Compound  Space group  Case  Functional  Remark  Result
SrPdO₃  C2/m  +1% (010) biaxial strain  r2SCAN  -  lowest optical phonon at the zone centre (negative if imaginary) 60.36 cm⁻¹; mean electronic relative permittivity 5.489; long-wavelength refractive index (mean over directions) 2.343
CaCoAlSi2  I-4m2  -  r2SCAN  -  formation energy -0.42 eV/atom
WCo2Cu  I4/mmm  -  r2SCAN  -  density of states within about 0.2 eV of the Fermi level 0.520 states/eV per atom; mean Fermi velocity 4.149 10⁵ m/s
Cu6TeSe6  R-3m  -  SevenNet-l3i5 (machine-learned potential)  -  formation energy 0.01 eV/atom
Mg₂ZrO₄  C2/m  -  optB88-vdW  -  volume 13.1 Å³/atom
ordered Sc₀.₅In₀.₅N  R3̄m  -  PBEsol  -  lattice constant a 3.235 Å; lattice constant c 31.40 Å; density 6.575 g/cm³; mean distance to the nearest neighbour 2.266 Å; shortest distance from Sc to its first shell of neighbours 2.233 Å; longest distance from Sc to its first shell of neighbours 2.265 Å
A15 Mo3Al  Pm-3n  -  LDA  doubtful: it includes the strain energy of another functional's geometry  formation energy -0.25 eV/atom
NbMo₂Cu  Ama2  -  PBEsol  -  density 9.703 g/cm³; mean distance to the nearest neighbour 2.525 Å; lattice constant a 4.923 Å; lattice constant b 6.956 Å; lattice constant c 6.964 Å; mean distance from the Cu site to its 12 nearest neighbours 2.751 Å